Computed values

rhombohedral RbBrCl$_2$ (space group R-3m, no. 166), (0001) biaxial strain, ε = +1% by DFT-r2SCAN => mean atomic volume 31 A^3/atom